Q: What does MS-B86bl give for the (110) surface plane of cubic Rb₂AgRhCl₆ in Fm3̄m, No. 225 (film thickness 14.0 Å) (remark: doubtful: it includes the strain energy of another functional's geometry)?
A: The surface energy is 0.15 J m-2.

Task: estimate the DFT (PBEsol) result for orthorhombic TiMn₂Ga₃ in Cmmm, No. 65.
Answer: min. optical phonon freq. at Γ (imag. as negative) 142.7 cm⁻¹

Task: estimate the PET-MAD-S 1.6 (machine-learned potential) result for the (010) surface plane of monoclinic Ti₂Te₃ in C2/m, No. 12 (film thickness 3.7 Å).
Answer: surface energy 0.47 J m-2

Q: What does PET-MAD-S 1.6 (machine-learned potential) give for orthorhombic Nb₂Pt₃ in Immm, No. 71?
A: The incompressibility is 208 GPa.

Q: What does HSE06 hybrid DFT give for Re substituting for Fe (site 1 of 2) in 6H-BaFeO3 in P63/mmc (1 in 6)?
A: The near-Fermi-level density of states (DOS, window half-width ≈ 0.4 eV) is 0.032 states/eV per atom, the DOS spin polarization near EF is 95.68 %, the net spin magnetisation per cell is 23 μ_B and the largest on-site spin moment is 3.999 μ_B.

Q: What does HSE06 hybrid DFT give for Cu substituting for Au (site 1 of 3) in Pd2Au5Ag in Pbam (1 in 20)?
A: The near-Fermi-level density of states (DOS, window half-width ≈ 0.4 eV) is 0.233 states/eV per atom.

Q: What does DFT-LDA give for the (101̄0) surface plane of rhombohedral NiRhF₆ in R3̄, No. 148 (film thickness 4.3 Å)?
A: The work function is 7.61 eV.

Q: What does HSEsol give for the neutral S_Mo defect in a sheet of ordered W₀.₅Mo₀.₅S₂ (24 atoms/cell)?
A: The IP is 5.60 eV.

Q: What does HISS give for monoclinic K₂SnBr₄ in C2/m, No. 12?
A: The computed smallest valence-to-conduction band gap at the same k-point is 3.547 eV.

Task: estimate the DFT-LDA result for the (100) surface plane of tetragonal Ti₂IrSi₂ in P4/mbm, No. 127 (film thickness 9.1 Å) (remark: doubtful: it includes the strain energy of another functional's geometry).
Answer: surface energy 2.57 J m-2

Task: estimate the r2SCAN+rVV10 result for the Ni_Sb defect (next to 3 Se and 3 Te) in rhombohedral Sb₂Se₂Te in R3m, No. 160 (sublattice concentration 1/14).
Answer: lattice parameter along the a axis 4.080 angstrom, cell parameter along the c axis 29.54 angstrom, average distance from the dopant site to its 6 nearest neighbors 2.689 angstrom and relative change in volume per atom -2.414 %

Q: What does DFT (PBEsol) give for the Hf_Zr defect in rhombohedral YZrN₂ in R3̄m, No. 166 (sublattice concentration 1/7)?
A: The near-Fermi-level density of states (DOS, window half-width ≈ 0.4 eV) is 0.218 states/eV per atom.

Q: What does r2SCAN meta-GGA give for the (112̄0) surface plane of rhombohedral CdInPSe in R3m, No. 160 (film thickness 4.2 Å)?
A: The computed energy band gap is 2.25 eV.

Task: estimate the DFT (PBEsol) result for orthorhombic Ca₂MgTe₂S in Immm, No. 71 (remark: doubtful).
Answer: CBM effective mass 0.42 m_0

Q: What does MACE-MPA-0 (machine-learned potential) give for the neutral B_Fe defect (site 1 of 3) in hexagonal Fe₇B₃ in P6₃mc, No. 186 (40-atom host supercell, Fe-rich regime) (remark: doubtful)?
A: The formation enthalpy is 2.69 eV.

Task: estimate the HSE12s result for the S_O defect (site 4 of 6) in monoclinic Ca₂LaRuO₆ in Pc, No. 7 (sublattice concentration 1/24) (remark: not the ground state).
Answer: computed maximum gap around the Fermi energy 2.605 eV, computed energy gap between occupied and unoccupied states 2.605 eV, net spin magnetisation per cell 12 μ_B and largest on-site spin moment 1.985 μ_B

Task: estimate the HSE06 hybrid DFT result for the Re_Cd defect in zinc-blende cadmium sulfide (sublattice concentration 1/16) (remark: doubtful: it includes the strain energy of another functional's geometry).
Answer: substitution energy E_sub 4.51 eV

Q: What does SevenNet-l3i5 (machine-learned potential) give for Br substituting for Se (site 3 of 5) in HfZr2SSe5 in P3m1 (1 in 20) (remark: doubtful: it includes the strain energy of another functional's geometry)?
A: The substitution energy E_sub is -0.28 eV.

Task: estimate the PET-MAD-S 1.6 (machine-learned potential) result for the (010) surface plane of orthorhombic BaAg₂Te₂ in Pnma, No. 62 (film thickness 9.2 Å).
Answer: surface energy 0.46 J m-2

Q: What does MACE-MPA-0 (machine-learned potential) give for the Sb_Sn defect in monoclinic ordered CaSn₀.₅Ge₀.₅Te₂ in P2/m, No. 10 (sublattice concentration 1/4)?
A: The substitution energy E_sub is 0.87 eV.

Task: estimate the HSE06 hybrid DFT result for CaH2PbO2Br2 in Cm.
Answer: computed smallest valence-to-conduction band gap at the same k-point 4.307 eV

Task: estimate the B3LYP+SOC result for monoclinic ordered In₀.₁₂₅Ga₀.₂₅Al₀.₆₂₅As in Cm, No. 8.
Answer: computed maximum gap around the Fermi energy 1.972 eV and computed energy gap between occupied and unoccupied states 1.972 eV

Task: estimate the HSE12s result for orthorhombic Sr₂Au₃Al in Pmm2, No. 25.
Answer: computed energy band gap 0.00 eV

Q: What does HSE06 hybrid DFT give for the (100) surface plane of tetragonal AgCd₂GaO₄ in I4̄2m, No. 121 (film thickness 5.1 Å)?
A: The computed energy band gap is 2.11 eV.

Task: estimate the HSE06 hybrid DFT result for the (100) surface of Ir3Rh in I4/mmm (9.5 Å film).
Answer: work function 5.67 eV

Task: estimate the PBEsol+DMFT result for rhombohedral Ti₃GaO₆ in R3, No. 146.
Answer: largest paramagnetic-state d-shell local moment at long times 0.580 μ_B, largest instantaneous d-shell magnetic moment 1.423 μ_B and mass enhancement m*/m 1.795

Task: estimate the r2SCAN+SOC result for the (110) surface of La4AgAl in P4/mmm (10.9 Å film).
Answer: near-Fermi-level density of states (DOS, window half-width ≈ 0.2 eV) 1.188 states/eV per atom

Task: estimate the r2SCAN+D3(BJ)-ATM result for the (112̄0) surface plane of rhombohedral CuHfNS in R3̄m, No. 166 (film thickness 7.2 Å).
Answer: IP 5.31 eV

Q: What does HSEsol give for the (010) surface plane of monoclinic Zr₂Ti₃Ge₄ in P2₁/c, No. 14 (film thickness 6.9 Å)?
A: The work function is 3.26 eV.

Q: What does r2SCAN meta-GGA give for the neutral V_Sn defect (site 2 of 2) in tetragonal ScPt₁₂Sn₃ in P4/mmm, No. 123 (32-atom supercell, elemental reference states)?
A: The formation enthalpy is 2.42 eV.

Q: What does r2SCAN meta-GGA give for the Cu_Mg defect (4-fold site) in hexagonal Mg₂Ge₃O₈ in P6₃mc, No. 186 (sublattice concentration 1/4)?
A: The substitution energy E_sub is 5.26 eV.

Q: What does PET-OMAD-S (machine-learned potential) give for trigonal La₃In₂Ga in P3̄m1, No. 164?
A: The C11 is 75.23 GPa, the C12 is 50.45 GPa, the C13 is 31.35 GPa, the C33 is 94.30 GPa and the C44 is 3.98 GPa.